Simulation summary

| Compound | Symmetry | Method | ΔEf [eV/atom] |
|---|---|---|---|
| PbSiO4 | C2221, #20 | DFT-PBE | -1.67 |